First-principles data

Task: estimate the r²SCAN result for Co3Ni3Cu [Cm, monoclinic].
Answer: mean density of states in a window of roughly ±0.2 eV centred on E_F 0.886 states/eV per atom, near-E_F spin polarization -68.34 % and maximum atom-resolved spin moment 1.976 Bohr magnetons

Task: estimate the GGA-PBEsol result for HfZrAl [P6_3/mmc, hexagonal].
Answer: mean density of states in a window of roughly ±0.2 eV centred on E_F 0.944 states/eV per atom, VRH shear modulus G 60.05 GPa, Hill-averaged Young's modulus 153.3 GPa, elastic modulus C11 197.9 GPa, elastic modulus C12 96.17 GPa and elastic modulus C13 60.82 GPa

Task: estimate the WC result for MgSnZnSe3 [P3m1, trigonal] (same cell size and shape as CdSnZnSe3).
Answer: mean density of states in a window of roughly ±0.2 eV centred on E_F 0.057 states/eV per atom

Q: What does WC give for Pt7Co [Fm-3m, cubic]?
A: The mean density of states in a window of roughly ±0.2 eV centred on E_F is 1.513 states/eV per atom, the near-E_F spin polarization is -26.89 % and the maximum atom-resolved spin moment is 2.094 Bohr magnetons.

Task: estimate the r²SCAN result for RbKHgSb [P-6m2].
Answer: mean density of states in a window of roughly ±0.2 eV centred on E_F 0.530 states/eV per atom

Task: estimate the LDA result for In2AlP3 [C2/m, monoclinic].
Answer: mean density of states in a window of roughly ±0.2 eV centred on E_F 0.320 states/eV per atom

Task: estimate the HSE06 result for WMo2Te6 [C2/m, monoclinic] ((001)-plane biaxial strain: +2.4%) (remark: doubtful: the average over energy may be far from the value at the Fermi level itself, and can even change the other way).
Answer: mean density of states in a window of roughly ±0.2 eV centred on E_F 0.419 states/eV per atom

Q: What does GGA-PBEsol give for Co3CuAl4 [Pmmm, orthorhombic] (same cell size and shape as Rh3CuAl4)?
A: The mean density of states in a window of roughly ±0.2 eV centred on E_F is 0.551 states/eV per atom, the near-E_F spin polarization is 1.49 % and the maximum atom-resolved spin moment is 0.423 Bohr magnetons.

Task: estimate the GGA-PBEsol result for Hf5ZrRh4 [P4/mmm].
Answer: mean density of states in a window of roughly ±0.2 eV centred on E_F 0.741 states/eV per atom

Task: estimate the r²SCAN result for Zr2IrCo3 [R-3m].
Answer: mean density of states in a window of roughly ±0.2 eV centred on E_F 1.136 states/eV per atom

Q: What does r2SCAN+rVV10 give for Rb2Sc2Bi2S [I4/mmm, tetragonal] (same cell size and shape as Cs2Sc2Bi2S)?
A: The mean density of states in a window of roughly ±0.2 eV centred on E_F is 0.196 states/eV per atom.

Task: estimate the GAM result for Mg2AlSi2 [Immm, orthorhombic] (remark: doubtful: it relaxed to a cell whose proportions differ from the given one's by over 8%).
Answer: mean density of states in a window of roughly ±0.2 eV centred on E_F 0.345 states/eV per atom